Calculated properties

Calculations on Si substituting for Al at the Σ5 (310)[001] symmetric tilt grain boundary in RuAl with the CsCl structure (one solute atom per 0.84 nm²) with DFT (PBEsol) (remark: not checked against measurements) yield a segregation energy from a substitutional site in bulk RuAl (negative if bound) (most stable site) of -0.27 eV.